Computed values

rutile SnO2 (P42/mnm, tetragonal), pair made of Al replacing Sn and Nb replacing Sn (Al(Sn)–Nb(Sn)), charge +1, spin 1/2, about Cs symmetry, nucleus: Sn with 6 O at 2.07 to 2.08 Å, 4.61 Å from the atom with the most spin by DD-PBE0 on HSE06 geometries (remark: the isotropic part lacks core polarization) => a_iso(¹¹⁹Sn) 16.0 MHz, anisotropic ¹¹⁹Sn hyperfine coupling constant b (A∥ = a + 2b) 0.39 MHz